VTaNbC3 (P3m1, no. 156), point defect v(V)⁰, 24 atoms per supercell, pure elements as reference by r²SCAN -> formation energy E_f 4.42 eV
InGaAl2O6 (R3, no. 146), point defect Ga(Al)⁰ (site 2 of 2), 40 atoms per supercell, pure elements as reference by PBEsol+D3(BJ) (remark: doubtful: it includes the strain energy of another functional's geometry) -> formation energy E_f 2.81 eV
NbRu2Al (P4/mmm, no. 123), point defect V(Al)⁰, 32 atoms per supercell, pure elements as reference by LDA -> formation energy E_f 3.67 eV
In2Ga3AlAs6 (Pm, no. 6), point defect As(In)⁰ (site 1 of 2), 24 atoms per supercell, pure elements as reference by MACE-MPA-0 (machine-learned potential) -> formation energy E_f 1.31 eV
Li12WMoN8 (P-4m2, no. 115), point defect V(N)⁰ (next to 6 Li and 1 Mo), 44 atoms per supercell, pure elements as reference by GGA-PBEsol -> formation energy E_f 3.72 eV
fcc nickel, point defect V(Ni)⁰, 27 atoms per supercell, pure elements as reference by GGA-PBE -> formation energy E_f 1.54 eV [experiment: Ni (fcc, Fm-3m): vacancy formation energy 1.78 eV]
Hf4AuAgAl6 (C2/m, no. 12), point defect V(Al)⁰ (next to 4 Al and 2 Au), 36 atoms per supercell, pure elements as reference by PET-OMAD-S (machine-learned potential) -> formation energy E_f 2.09 eV
Zr2SiGeO8 (I-4), neutral O interstitial, 24-atom cell, from the pure elements by LDA (remark: doubtful: it includes the strain energy of another functional's geometry) -> formation energy E_f 1.35 eV
Au5CuSn6 (C2/m), neutral Sn vacancy (next to 6 Au), 36-atom cell, from the pure elements by r²SCAN (remark: doubtful: it includes the strain energy of another functional's geometry) -> formation energy E_f 0.97 eV
LaMnSi2 (Cmcm, no. 63), point defect V(La)⁰, 32 atoms per supercell, pure elements as reference by GGA-PBEsol -> formation energy E_f 4.62 eV
S phase (MgCuAl2), point defect H(i)⁰, 32 atoms per supercell, pure elements as reference by r²SCAN -> formation energy E_f 0.47 eV
In3Al2P2As3 (Cm, no. 8), point defect V(Al)⁰ (site 2 of 2), 30 atoms per supercell, pure elements as reference by r²SCAN (remark: doubtful) -> formation energy E_f 4.60 eV